First-principles data

AgPdAl2 in Fm-3m, Si substituting for Al, 25% Si by GGA-PBE => N(E) within ~0.4 eV of EF 0.268 states/eV per atom
Ta2WMoC4 in C2, no. 5 by GGA-PBE => N(E) within ~0.4 eV of EF 0.534 states/eV per atom
TiMoCo in Ima2, Zn substituting for Co, 1 in 8 by GGA-PBEsol => N(E) within ~0.4 eV of EF 1.071 states/eV per atom
PtNiCu2Al4 in Pmm2, no. 25 by r2SCAN+rVV10 => N(E) within ~0.4 eV of EF 0.239 states/eV per atom
ZrTa4C5 in I4/m, neutral C vacancy (next to 4 Ta and 2 Zr), 30-atom cell by GGA-PBE => N(E) within ~0.4 eV of EF 0.322 states/eV per atom
LaZn2Pt3 in Cmmm, no. 65 by GGA-PBE => N(E) within ~0.4 eV of EF 0.445 states/eV per atom
body-centered tetragonal In by r2SCAN meta-GGA => N(E) within ~0.4 eV of EF 0.456 states/eV per atom
Ti2Sn in P6_3/mmc, no. 194 by GGA-PBEsol (remark: doubtful: the average over energy may be far from the value at the Fermi level itself, and can even change the other way) => N(E) within ~0.4 eV of EF 0.911 states/eV per atom
VW2N3 in P-6m2, no. 187, neutral nitrogen vacancy (next to 6 W), 24-atom simulation cell by r2SCAN meta-GGA => N(E) within ~0.4 eV of EF 0.344 states/eV per atom
RhAsI, sheet by GGA-PBEsol (remark: doubtful) => N(E) within ~0.4 eV of EF 0.580 states/eV per atom
Ru5CuAl6 in Cmmm, no. 65 by GGA-PBEsol => N(E) within ~0.4 eV of EF 0.493 states/eV per atom
CrCo3Si4 in R3, no. 146 by r2SCAN meta-GGA => N(E) within ~0.4 eV of EF 0.490 states/eV per atom, spin polarisation near the Fermi level -36.32 %, largest atomic spin magnetic moment 1.075 μB
Ta3Ti2C5 in C2/m, no. 12, neutral tantalum vacancy (site 1 of 2), 30-atom simulation cell by optB88-vdW => N(E) within ~0.4 eV of EF 0.250 states/eV per atom
gray As in R-3m, no. 166 by WC => N(E) within ~0.4 eV of EF 0.143 states/eV per atom
VMoN2 in P-6m2, no. 187, neutral vanadium vacancy, 32-atom simulation cell by PW91 => N(E) within ~0.4 eV of EF 0.490 states/eV per atom
RuWN2 in P3m1, neutral N vacancy (next to 1 Ru and 3 W), 36-atom cell by GGA-PBE => N(E) within ~0.4 eV of EF 0.631 states/eV per atom
Li2Si in R-3m, no. 166 by GGA-PBEsol => N(E) within ~0.4 eV of EF 0.190 states/eV per atom
CoAgCu in P3m1, no. 156 by r2SCAN meta-GGA (remark: not the ground state) => N(E) within ~0.4 eV of EF 0.579 states/eV per atom, spin polarisation near the Fermi level -54.89 %, largest atomic spin magnetic moment 1.999 μB
Ta6C2N in P312, no. 149, neutral nitrogen self-interstitial, 27-atom simulation cell by optB88-vdW => N(E) within ~0.4 eV of EF 0.379 states/eV per atom
Ga5P2Bi3 in Imm2, no. 44, substitutional silicon on the gallium site (next to 4 Bi), 10% Si doping by GGA-PBE => N(E) within ~0.4 eV of EF 0.174 states/eV per atom
SrMn2As2 in P-3m1, no. 164, neutral arsenic vacancy, -1.6% biaxial strain in the (0001) plane of the ordered structure, 30-atom supercell by rSCAN (remark: doubtful) => N(E) within ~0.4 eV of EF 0.230 states/eV per atom, spin polarisation near the Fermi level 7.08 %
TaNb2N3 in P-62m by GGA-PBEsol => N(E) within ~0.4 eV of EF 0.201 states/eV per atom
RuNi2Si6 in P-3m1, Fe substituting for Ni, 12.5% Fe by GGA-PBEsol => N(E) within ~0.4 eV of EF 0.297 states/eV per atom
ZrTa5C6 in P-3m1, neutral C interstitial, 36-atom cell by GGA-PBE => N(E) within ~0.4 eV of EF 0.303 states/eV per atom